Computed values

the reaction HCOOH* → CHOH* + O* on Mo(321) precovered with 5.4 I per nm², 1.11 nm² cell by rev-vdW-DF2 (remark: this method missed its lab check on clean surfaces' barriers; the layer rearranges into a higher form than its reference, and a lower one may exist; any barrier to entering the layer is left out) → apparent activation barrier, referenced to the gas-phase reactant -0.32 eV
reaction Ti(CH3)2Cp2* → Ti(cyclo[CCHCHCHCH])(CH3)2(Cp)* + H* on Si-terminated C54-TiSi2(111) precovered with 2.8 (Cp) per nm², 1.82 nm² cell by RPBE//rev-vdW-DF2 (remark: the surface itself rearranges) → apparent activation barrier, referenced to the gas-phase reactant 3.53 eV, difference in gas-referenced transition-state energy between the covered and clean surfaces (covered − clean) 1.58 eV
formation of CH3C(CH2)(CH3)NH2* and H* from (CH3)3CNH2* on the Ru(0001) slab with Cp preadsorbed at a surface density of 1.9 nm⁻², 1.59 nm² cell by rev-vdW-DF2 (remark: this method missed its lab check on clean surfaces' barriers; any barrier to entering the layer is left out) → apparent activation barrier, referenced to the gas-phase reactant -0.41 eV
Si2Cl6* dissociation to SiCl2SiCl3* + Cl* on the (112) face of Si-terminated tetragonal MoSi2 carrying 3.2 N(CH3)2 per nm², 1.24 nm² cell by RPBE//rev-vdW-DF2 (remark: the barrier may be too low, as DFT didn't follow the whole path) → apparent activation barrier, referenced to the gas-phase reactant 1.34 eV
the reaction Ir(MeCp)(chd)* → Ir(MeCp)* + chd* on Ir(111) precovered with 5.6 NH per nm², 1.61 nm² cell, chd: 1,3-cyclohexadiene by RPBE//rev-vdW-DF2 (remark: the layer has a lower arrangement that the search missed; the search may have missed a lower arrangement of the layer; a lower path, on which other bonds change too, may exist; DFT didn't follow the whole path) → apparent activation barrier, referenced to the gas-phase reactant 2.69 eV
reaction Al(CH3CH(CH2)CH3)3* → Al(CH3CH(CH2)CH3)2* + CH3CH(CH2)CH3* on Al-terminated RuAl(100) precovered with 13.6 O per nm², 1.61 nm² cell by rev-vdW-DF2 (remark: this method missed its lab check on clean surfaces' barriers; the layer has a lower arrangement that the search missed; the saddle has no imaginary mode on a rigid slab; the surface itself rearranges; the layer rearranges into a lower form than its reference; the search may have missed a lower arrangement of the layer; may include a further rebuilding of the surface) → apparent activation barrier, referenced to the gas-phase reactant -2.43 eV
surface reaction (CH3)2NNH2* → CH3N(CH2)NH2* + H* over Rh(111) in the presence of 1.9 adsorbed acac groups per nm², 1.57 nm² cell, acac: acetylacetonate by r2SCAN+rVV10//rev-vdW-DF2 (remark: the same calculation in rev-vdW-DF2 missed its lab check on clean surfaces' barriers; the barrier may be too high, as the path starts above the reactants' lowest state; any barrier to entering the layer is left out; the slab's lower magnetic state isn't used) → apparent activation barrier, referenced to the gas-phase reactant -1.19 eV
reaction Ni(CH2CHCH2)(Cp)* → Ni(cyclo[CCHCHCHCH])(CH2CHCH2)* + H* on Ni/Si-terminated NiSi(111) precovered with 2.6 N(CH3)2 per nm², 1.16 nm² cell by RPBE//rev-vdW-DF2 (remark: the barrier may be too high, as the path starts above the reactants' lowest state; the layer rearranges into a higher form than its reference, and a lower one may exist; any barrier to entering the layer is left out) → apparent activation barrier, referenced to the gas-phase reactant 2.39 eV
the reaction SiH3Cl* → SiH2Cl* + H* on Si-terminated TaSi2(10-12) precovered with 3.9 N(CH3)2 per nm², 1.53 nm² cell by rev-vdW-DF2 (remark: this method missed its lab check on clean surfaces' barriers; the saddle has no imaginary mode on a rigid slab; the layer rearranges into a higher form than its reference, and a lower one may exist; any barrier to entering the layer is left out) → apparent activation barrier, referenced to the gas-phase reactant -0.18 eV
reaction Al(CH3CH(CH2)CH3)3* → Al(CH3CH(CH2)CH3)2* + CH3CH(CH2)CH3* on Al/Ni-terminated NiAl(110) precovered with 1.2 iPr-amd per nm², 1.64 nm² cell, iPr-amd: N,N'-diisopropylacetamidinate by RPBE//rev-vdW-DF2 (remark: getting through the layer probably has a higher barrier) → apparent activation barrier, referenced to the gas-phase reactant 2.93 eV
Si2H6* dissociation to 2 SiH3* on the Si termination of NbSi2(10-12), precovered with 9.1 Cl per nm², 1.53 nm² cell by r2SCAN+rVV10//rev-vdW-DF2 (remark: the same calculation in rev-vdW-DF2 missed its lab check on clean surfaces' barriers; the layer has a lower arrangement that the search missed; the surface itself rearranges; counts from the reactant's rearranged layer; the top may be too high, as its layer is in a higher form than the reactant's; the search may have missed a lower arrangement of the layer; may include a further rebuilding of the surface; getting through the layer probably has a higher barrier; only an estimate, as no saddle converged) → apparent activation barrier, referenced to the gas-phase reactant 1.39 eV
reaction AlCl3* → AlCl2* + Cl* on Al-terminated Al3Ti(110) precovered with 10.0 Cl per nm², 1.4 nm² cell by optB88-vdW//rev-vdW-DF2 (remark: the same calculation in rev-vdW-DF2 missed its lab check on clean surfaces' barriers; the layer has a lower arrangement that the search missed; the surface itself rearranges; the layer rearranges into a higher form than its reference, and a lower one may exist; may include a further rebuilding of the surface; only an estimate, as no saddle converged; a reactant or product has no intact minimum) → apparent activation barrier, referenced to the gas-phase reactant 2.27 eV, difference in gas-referenced transition-state energy between the covered and clean surfaces (covered − clean) 4.06 eV
reaction Sc(acac)3* → Sc(CH3C(O)CHC(CH2)O)(acac)2* + H* on Al/Sc-terminated Al3Sc(111) precovered with 3.4 C2H5 per nm², 2.03 nm² cell, acac: acetylacetonate by RPBE//rev-vdW-DF2 (remark: any barrier to entering the layer is left out) → apparent activation barrier, referenced to the gas-phase reactant 4.18 eV
loss of one F atom from adsorbed SiCl3F to the Co/Si-terminated CoSi2(110) surface, leaving SiCl3* and F* by RPBE//rev-vdW-DF2 (remark: the path may rise further; only an estimate, as no saddle converged) → apparent activation barrier, referenced to the gas-phase reactant 1.14 eV
reaction Cu(P(CH3)3)(Cp)* → Cu(P(CH3)3)* + (Cp)* on Al-terminated θ-CuAl2(001) precovered with 6.6 CH3 per nm², 1.83 nm² cell by RPBE//rev-vdW-DF2 (remark: the saddle has no imaginary mode on a rigid slab; the surface itself rearranges; the layer rearranges into a higher form than its reference, and a lower one may exist) → apparent activation barrier, referenced to the gas-phase reactant 2.66 eV
SiHCl3* → SiCl3* + H* on Cl-precovered Co/Si-terminated CoSi(100) (8.5 Cl/nm²), 1.17 nm² cell by RPBE//rev-vdW-DF2 (remark: the layer rearranges into a higher form than its reference, and a lower one may exist; any barrier to entering the layer is left out) → apparent activation barrier, referenced to the gas-phase reactant 3.79 eV
the reaction SiCl4* → SiCl3* + Cl* on Si-terminated tetragonal WSi2(112) precovered with 12.1 O per nm², 1.24 nm² cell by r2SCAN+rVV10//rev-vdW-DF2 (remark: the same calculation in rev-vdW-DF2 missed its lab check on clean surfaces' barriers; the barrier may be too high, as the path starts above the reactants' lowest state; the surface itself rearranges; the layer rearranges into a higher form than its reference, and a lower one may exist; may include a further rebuilding of the surface; the barrier may be too low, as DFT didn't follow the whole path) → apparent activation barrier, referenced to the gas-phase reactant 1.58 eV